Q: What does vdW-DF2 give for AlNiPt (space group Pnma, No. 62) (remark: doubtful: it includes the strain energy of another functional's geometry)?
A: The enthalpy of mixing ΔH_mix from the Pnma end members Ni2Al and Pt2Al is -31.57 meV atom⁻¹.